Simulation summary

1. hexagonal LaRh3Zn2 (P6/mmm): DFT (r2SCAN) volume 17.2 Å³/atom
2. trigonal Fe7Co2(12-33) (P-3m1): DFT (r2SCAN) work function 4.18 eV
3. WTe4O5F20 (P-1): G0W0 with spin-orbit coupling theoretical band gap 6.85 eV
4. trigonal AlGeO3 (P-31m): the study of doping limits (r2SCAN, against HSE06's band edges) p-type doping limit above the valence-band top 2.06 eV, n-type doping limit below the conduction-band bottom 0.89 eV
5. tetragonal Rb2CdGeTe4 (I-42m): DFT (r2SCAN) volume 36.3 Å³/atom
6. Lu17Al6MoO36 (P1): Slack's formula on r2SCAN's elastic constants lattice thermal conductivity at 300 K by Slack's formula 2.5 W/(m K)
7. orthorhombic NbMoB(151) (Cmcm): DFT-PBEsol work function 3.93 eV
8. orthorhombic strontium bismuth niobium oxide (Cmc21): DFT (r2SCAN) electronic permittivity by r2SCAN 5.43
9. orthorhombic Ag3PTe4 (Pmn21): hybrid DFT (HSE06) volume 30.7 Å³/atom
10. monoclinic FeAlTiO5 (Cm): r2SCAN+U formation energy -2.77 eV/atom
11. NiCrTe4 (P2/m): r2SCAN+rVV10 largest atomic moment 2.98 μB, magnetisation 0.00 T, size of the spin polarisation at Fermi level 0.00 %, lead of parallel spins over the best other order -25 meV per magnetic atom
12. NaInW2O8 (P2/c): DD-r2SCANH with spin-orbit coupling theoretical band gap 5.81 eV
13. tetragonal Ta4MoAs4 (I4/m): DFT-PBEsol shear modulus 81 GPa, Young's modulus 204 GPa
14. hexagonal RbHg(NO3)Br2 (P63/mmc): r2SCAN+rVV10 theoretical band gap 3.36 eV
15. tetragonal AlZr8Ge7O32 (I-4): hybrid DFT (HSE06) (remark: the magnetic order is undecided) net magnetic moment 0.02 μB/atom
16. monoclinic BaAg4(001) (C2/m): DFT (r2SCAN) surface energy 0.66 J/m2
17. ReSi (P213), (100) surface: DFT (r2SCAN) work function 4.63 eV
18. SmTaO4 (P2/c), (010) surface: the study of adsorption in HSE06+D4 (starting from r2SCAN's structures) adsorption energy of OH by HSE06+D4 1.89 eV
19. orthorhombic AgBiS (Pnma): hybrid DFT (HSE06) theoretical least direct gap 0.56 eV, theoretical band gap with spin-orbit coupling 0.00 eV
20. monoclinic Ag2CdSiSe2S2(100) (C2): DFT (r2SCAN) surface energy 0.28 J/m2
21. PdTe2 (P-3m1), (0001) surface: RPBE adsorption energy of H by RPBE 0.56 eV
22. monoclinic Tl16Hg7MoTe16 (Cm): hybrid DFT (HSE06) theoretical least direct gap 1.12 eV
23. tetragonal Nd5Sb4Te (I4/m): r2SCAN+rVV10 elongation of the equilibrium shape 1, flatness of the equilibrium shape 1.006, mean surface energy of the equilibrium shape 0.69 J/m², formation energy of a 5 nm particle -1.328 eV per atom, sphericity of the equilibrium shape 0.81
24. orthorhombic LiCd2InS4 (Pmn21): hybrid DFT (HSE06) theoretical band gap 2.78 eV